{"compound": "CaCdO2", "space_group": "#166", "method": "r2SCAN", "bulk modulus [GPa]": 131}
{"compound": "Lu2Al3C3N", "space_group": "#194", "system": "temperature: 900, bands: hse06, carriers: electrons, doping: 19", "method": "strained cells' stresses (r2SCAN)", "longitudinal modulus, as AMSET was given it [GPa]": 379}
{"compound": "BiSnTe4(01-12) surface", "space_group": "#164", "method": "r2SCAN", "surface energy [J/m2]": 0.30}
{"compound": "Tl4PbTe3", "space_group": "I4/mcm", "system": "temperature: 600, bands: hse06", "method": "Boltzmann transport with scattering in proportion to the density of states (r2SCAN's bands fitted to HSE06's, with spin-orbit coupling)", "Seebeck coefficient without doping at 600 K, with scattering in proportion to the density of states [μV/K]": -73}
{"compound": "KVO3", "space_group": "Pbcm", "method": "r2SCAN+U", "shear modulus [GPa]": 11, "Young's modulus [GPa]": 31}
{"compound": "MgBeSiO4", "space_group": "#146", "method": "r2SCAN", "magnetic moment [μB/atom]": 0.00}
{"compound": "trifluorosulfonium tetrafluoroborate", "space_group": "#186", "method": "HSE06+D3", "formation energy [eV/atom]": -2.29, "experiment": "(SF3)(BF4) (phase not stated): formation enthalpy = -2025 kJ/mol (298 K)"}
{"compound": "Mg2Hf3O8", "space_group": "#212", "method": "r2SCAN0", "formation energy [eV/atom]": -3.52}